Simulation summary

We ran transition-state theory on HSE06-D3(BJ)//r2SCAN+rVV10 with a CCSD(T) cluster correction on the reaction N-SiH2(SiH3)* + NH3 → N-SiH2(NH2)* + SiH4 (co-reactant's ligand exchange; following N-H* + Si3H8 → N-SiH2(SiH3)* + SiH4; the grafted Si is bonded to one NH of the surface) on β-Si3N4(0001) (NH2: 6.0/nm², NH: 6.0/nm²) (simulation cell of area 1.50 nm²) (remark: r2SCAN+rVV10 missed its lab check on barriers) and found that its log10(k/s⁻¹) from the adsorbed state at 300 °C is 0.3 and its log10(k/s⁻¹) from the adsorbed state at 400 °C is 2.0.
When the reaction AsH2C(CH3)3(g) → AsHC(CH3)3* + H* (dissociative adsorption; AsHC(CH3)3 goes to the Ge rest atom and H to the Ge adatom) at an adatom and the nearest rest atom (bare Ge and bare Ge) on clean germanium (111) surface with a 2×2 array of adatoms (surface supercell of 1.66 nm²) is calculated with transition-state theory on r2SCAN+rVV10 (remark: this method missed its lab check on barriers), the log10(k/s⁻¹) from the adsorbed state at 300 °C is 11.9, the log10(k/s⁻¹) from the adsorbed state at 400 °C is 12.0 and the log10(k/s⁻¹) from the adsorbed state at 500 °C is 12.0.
When the etch step (*O)3SiF + HF(g) + H2O(g) → (*O)2SiF2 + *OH + H2O(g) (HF breaking the Si-O back bond, with H2O as the proton's relay; biaxially strained by +4%) on α-cristobalite SiO2(101) with 4.9 single silanols per nm² (1.76 nm² cell) is calculated with transition-state theory on ωB97M-V//r2SCAN+rVV10 with a CCSD(T) cluster correction (remark: r2SCAN+rVV10 missed its lab check on barriers), the log10(k/s⁻¹) from the adsorbed state at 25 °C is -7.4, the log10(k/s⁻¹) from the adsorbed state at 250 °C is 0.7 and the log10(k/s⁻¹) from the adsorbed state at 600 °C is 5.0.
We ran transition-state theory on HSE06-D3(BJ)//r2SCAN+rVV10 on the etch step CH3Cl(g) → CH3 (on 1 O) + Cl (on 1 W) (CH3Cl breaking its C-Cl bond) on WO3(001) (monoclinic phase, bare surface) (cell area 1.08 nm²) (remark: not checked against measurements) and found that its log10(k/s⁻¹) from the adsorbed state at 600 °C is -0.3.
We ran transition-state theory on HSE06-D3(BJ)//r2SCAN+rVV10 on the reaction O-H* + GaMe3 → O-GaMe2* + CH4 (first ligand exchange) on monoclinic HfO2(-111) bearing 2.3 terminal OH and 2.3 bridging OH per nm² (hydroxylated) (simulation cell of area 1.31 nm²) (remark: r2SCAN+rVV10 missed its lab check on barriers; other bonds change too) and found that its log10(k/s⁻¹) from the adsorbed state at 100 °C is 5.1, its log10(k/s⁻¹) from the adsorbed state at 200 °C is 6.9, its log10(k/s⁻¹) from the adsorbed state at 300 °C is 8.2 and its log10(k/s⁻¹) from the adsorbed state at 400 °C is 9.0.
We ran transition-state theory on r2SCAN+rVV10 on the reaction InCH3(g) + NH2* → NH(InH(CH3))* (insertion in a surface bond) at a surface In atom on H-passivated InN(0001), except at the reaction site (fractional H surface coverage 0.75, In-H at a neighbouring site, slab supercell with 1.30 nm² surface area per side) (remark: not checked against measurements; a higher saddle may lie on the way; the path was followed in a higher electronic state; the surface rearranged as it relaxed) and found that its log10(k/s⁻¹) from the adsorbed state at 400 °C is -3.1, its log10(k/s⁻¹) from the adsorbed state at 550 °C is -0.1 and its log10(k/s⁻¹) from the adsorbed state at 700 °C is 1.9.
We ran transition-state theory on rev-vdW-DF2//r2SCAN+rVV10 on the reaction SiH3* → SiH2* + H* (decomposition of an adsorbed fragment; the group's H moves to a surface Si atom that is three or more bonds from its site) at the two atoms of one dimer (Si-SiH3 and Si-H) on otherwise clean Si(001)-2×1 with one C atom occupying the closest equivalent top site that is not bonded to the site (surface supercell of 2.36 nm²) (remark: r2SCAN+rVV10 missed its lab check on barriers; a bare dimer is flat rather than buckled in some state; a lower path may exist; a spin crossing wasn't calculated; a structure isn't fully relaxed; its electronic state is in doubt) and found that its lg(k/s⁻¹) at 400 °C is 5.4, its lg(k/s⁻¹) at 600 °C is 7.1, its lg(k/s⁻¹) at 800 °C is 8.2 and its lg(k/s⁻¹) at 1000 °C is 8.9.
When the reaction AlMe* → Al* + Me* (further dissociation; following AlMe3 → AlMe2* + Me* and then AlMe2* → AlMe* + Me*; the grafted Al is bonded to three Cu of the surface) on Cu(111) clean surface (surface supercell of 0.88 nm²) is calculated with transition-state theory on rev-vdW-DF2//r2SCAN+rVV10 (remark: not checked against measurements), the lg(k/s⁻¹) at 100 °C is -7.4, the lg(k/s⁻¹) at 200 °C is -3.3, the lg(k/s⁻¹) at 300 °C is -0.6 and the lg(k/s⁻¹) at 400 °C is 1.3.
When the ligand transfer F* + GaCl3 → Cl* + GaFCl2, which hands Cl to a top In atom (originally bonded to 6 F) on InF3(01-12) (1.17 nm² cell) is calculated with transition-state theory on RPBE//r2SCAN+rVV10 (remark: r2SCAN+rVV10 missed its lab check on barriers; a higher saddle may lie on the way), the log10(k/s⁻¹) from the adsorbed state at 150 °C is -1.2, the log10(k/s⁻¹) from the adsorbed state at 250 °C is 1.2 and the log10(k/s⁻¹) from the adsorbed state at 350 °C is 2.9.
We ran transition-state theory on HSE06-D3(BJ)//r2SCAN+rVV10 with a CCSD(T) cluster correction on the etch step (*Si)SiF3 + Cl(g) → *Si• + SiClF3(g) (Cl• breaking the last Si-Si back bond; once the site has reacted with 2 F2) on Si(100) 2×1 with both atoms of every dimer bearing one F (cell area 1.18 nm²) (remark: this method missed its lab check on barriers; a barrierless path may exist; its electronic state is in doubt; semilocal DFT tends to lower or remove radicals' barriers) and found that its log10(k/s⁻¹) from the adsorbed state at 25 °C is 3.9.
We ran transition-state theory on rev-vdW-DF2//r2SCAN+rVV10 on the etch step (*GeH)(*Si)2Si(OH) + HF(g) + HF(g) → (*GeH)(*Si)SiF(OH) + *SiH + HF(g) (HF breaking the Si-Si back bond, with a second HF as the proton's relay) on Si0.5Ge0.5(100) with Si–OH and Ge–H on every dimer, alternating between the two sides of the row (initial d(Si–O) = 1.66 Å, d(Si–Si) = 2.35 and 2.36 Å, d(Si–Ge) = 2.47 Å at the reacting Si, 2.35 Å bond cleaved, 1.22 nm² supercell) (remark: r2SCAN+rVV10 missed its lab check on barriers; one random arrangement of the alloy) and found that its log10(k/s⁻¹) for barrier crossing from the adsorbed state at 25 °C is -8.2, its log10(k/s⁻¹) for barrier crossing from the adsorbed state at 250 °C is 0.6 and its log10(k/s⁻¹) for barrier crossing from the adsorbed state at 600 °C is 5.4.
When the reaction Ga(CH3)2* → GaCH3* + CH3* (decomposition of an adsorbed fragment; the group's CH3 moves to a surface Al atom that is three or more bonds from its site, and its Ga atom bonds to a surface N atom that is two bonds from its site) at two bonded surface atoms (Al-H and N-Ga(CH3)2) on otherwise unpassivated AlN(10-10) surface (surface supercell of 1.23 nm²) is calculated with transition-state theory on rev-vdW-DF2//r2SCAN+rVV10 (remark: r2SCAN+rVV10 missed its lab check on barriers), the lg(k/s⁻¹) at 1100 °C is 11.5, the lg(k/s⁻¹) at 1350 °C is 11.6 and the lg(k/s⁻¹) at 1600 °C is 11.7.
When the reaction Cl* + H* → HCl(g) (recombinative desorption) at two bonded surface atoms (Al-Cl and As-H) on otherwise uncovered AlAs(110) (simulation cell of area 1.36 nm²) is calculated with transition-state theory on r2SCAN+rVV10 (remark: this method missed its lab check on barriers; the products lie above the transition state), the log₁₀[k(400 °C)/s⁻¹] for the barrier-crossing step is 2.5, the log₁₀[k(550 °C)/s⁻¹] for the barrier-crossing step is 4.4 and the log₁₀[k(700 °C)/s⁻¹] for the barrier-crossing step is 5.8.
We ran transition-state theory on RPBE//r2SCAN+rVV10 on the reaction OMe* → H2C=O* + H* (ligand's decomposition on a metal; following MeOH → OMe* + H) on Co(0001) clean surface (surface supercell of 0.84 nm²) and found that its lg(k/s⁻¹) at 100 °C is 0.5, its lg(k/s⁻¹) at 200 °C is 3.1, its lg(k/s⁻¹) at 300 °C is 4.8 and its lg(k/s⁻¹) at 400 °C is 6.0.
When the etch step *GaF2 + HF(g) → *GaF2-F + H (on 1 As), where F is shared with Ga (HF splitting its H-F bond; once the site has reacted with 2 HF) on bare GaAs(110) (1.35 nm² cell) is calculated with transition-state theory on RPBE//r2SCAN+rVV10 (remark: not checked against measurements; a barrierless path may exist; the molecule first splits at other atoms), the log₁₀ k, k in s⁻¹, for crossing the barrier from an intermediate at 25 °C is 2.5, the log₁₀ k, k in s⁻¹, for crossing the barrier from an intermediate at 250 °C is 6.7 and the log₁₀ k, k in s⁻¹, for crossing the barrier from an intermediate at 600 °C is 8.9.
We ran transition-state theory on HSE06-D3(BJ)//r2SCAN+rVV10 on the ligand transfer F* + Sn(acac)2 → acac* + SnF(acac), which hands acac to a top Hf atom (originally bonded to 6 F) on HfOF2 in the amorphous phase (cell area 1.39 nm²) (remark: r2SCAN+rVV10 missed its lab check on barriers; a lower path may exist; one site of one small amorphous model; the products lie above the transition state) and found that its log10(k/s⁻¹) from the adsorbed state at 150 °C is 10.3, its log10(k/s⁻¹) from the adsorbed state at 250 °C is 10.7 and its log10(k/s⁻¹) from the adsorbed state at 350 °C is 11.0.